Calculated properties

Stillinger-Weber (force field) run on HgZn5S5Se in P3m1 finished: C44 = 24.52 GPa, Poisson's ratio (Voigt–Reuss–Hill average) = 0.350, polycrystalline P-wave velocity = 4.875 km/s, vt (polycrystal) = 2.342 km/s, Debye temperature from elastic constants = 283.3 K
r2SCANh run on PbS3 in P2_1/m finished: computed band-gap energy = 0.7 eV
PET-MAD-S 1.6 (machine-learned potential) run on MgCd4Zn3Te8 in P3m1 finished: C44 = 11.46 GPa, Poisson's ratio (Voigt–Reuss–Hill average) = 0.335, polycrystalline P-wave velocity = 3.323 km/s, vt (polycrystal) = 1.654 km/s, Debye temperature from elastic constants = 173.2 K
MACE-MPA-0 (machine-learned potential) run on Al3ScO6 in R-3 finished: lowest zone-center optical phonon frequency (negative if imaginary) = 43.44 cm^-1
B3PW91 run on HgMnBr6 in C2/m finished: computed band-gap energy = 1.0 eV
DFT (r2SCAN) run on Zn2Cd2S2SeTe in C2 finished: optical transition energy (median) = 5.591 eV
PET-OMat-S (machine-learned potential) run on Fe4Pd4Co5 in I4/m finished: enthalpy of formation = 0.0 eV per atom
SCAN+rVV10 run on BaPrAlO4 in I4mm finished: V/N = 13 Å³ per atom